Calculations on V_O–H complex near the a-ZrO2/a-Al2O3 interface (0.1 Å deep in a-Al2O3, measured from interface 1) with HISS (remark: one site in one model; a metastable level in HSE06; the passivant doesn't stay bonded at the defect; the defect moves or rebonds away from this site; a nearby site is lower; a lower state of another sort isn't counted; includes a wider rearrangement of the stack; the same calculation in HSE06 missed its lab check) yield a +2/+1 CTL referenced to the VBM of amorphous ZrO2 of 3.01 eV.